Calculations on a surface O atom (bonded to 2 Hf, and to Ga of the adsorbate; 0.7 Å below the adsorbate-free surface's top heavy atom) beside the adsorbed product of the step O-H* + O-Ga(OH)2* → (O)2Ga(OH)* + H2O (earlier: GaMe3 binds at O-H and loses Me as CH4, then H2O replaces the grafted group's Me with OH, releasing CH4 (twice)) on hydroxylated m-HfO2(-111) with terminal and bridging OH coverages of 2.3 and 2.3 nm⁻² (coverage = 0.76/nm2) with r²SCAN+rVV10 (remark: the product may have lower forms) yield a shortest bond length O-Hf of 2.03 Å, a longest bond length O-Hf of 2.22 Å and a bond length O-Ga (to the adsorbate) of 1.82 Å.